Computed values

NiPdAs(21-31) surface in P-62m, No. 189, without spin polarization by r2SCAN meta-GGA → surface energy 0.95 J/m²
CaNi3RhC in P6/mmm, No. 191 by r2SCAN+rVV10 → volume 12.5 Å³ per atom
alpha-P4S3, Zn_i by the study of a defect in DD-RSH-CAM (with r2SCAN+rVV10's lattice and size correction) → defect's donor level by DD-RSH-CAM, below the conduction-band bottom 2.12 eV, defect's acceptor level by DD-RSH-CAM, above the valence-band top 3.69 eV, defect's deepest level by DD-RSH-CAM, from the nearer band edge 2.07 eV
SrNdCuS3 in Pnma, No. 62 by r2SCAN+rVV10 → formation energy -1.93 eV per atom
1T-HfSe2 in P-3m1, No. 164 by r2SCAN meta-GGA → electronic permittivity by r2SCAN 9.50 [measured: electronic permittivity 8.05 (CdI2 type, in the basal plane, 298 K, infrared reflectance)]
Cu2MgSiSe4 in Pmn2_1, No. 31 by r2SCAN+rVV10 → formation energy -0.63 eV per atom
LiSrGaN2 in P21/c by HSE06 hybrid DFT → calculated band gap 3.06 eV
VCrIr2 in P4/mmm, (111) surface by r2SCAN meta-GGA → adsorption energy of whole H2O in r2SCAN -0.80 eV
Sr3Mn2O7 in I4/mmm, No. 139, neutral V_O, O-rich conditions by r2SCAN meta-GGA → formation energy 2.75 eV
Ag8Cd3Ge4WTe12Se4 in Cm by r2SCAN+rVV10 → volume 30.2 Å³ per atom
LaMg3Sb3 in R-3, No. 148 by r2SCAN+rVV10 → volume 30.8 Å³ per atom
YSiO in P4/nmm by r2SCAN meta-GGA → bulk modulus 94 GPa
MgNi4As2 in P4_2/mnm, No. 136 by r2SCAN meta-GGA → calculated band gap 0.00 eV
PrNi2Ge2 in I4/mmm, No. 139 by r2SCAN meta-GGA → density 7.93 g/cm³, energy above competing phases -48 meV/atom, states at Fermi level 0.68 per eV per atom
SmGa2 in P6/mmm, No. 191 by r2SCAN+rVV10 → bulk modulus 83 GPa
CaCO3 in P-1, No. 2 by r2SCAN+U, scaled to measurement → energy of Mn²⁺'s emission from r2SCAN+U 2.02 eV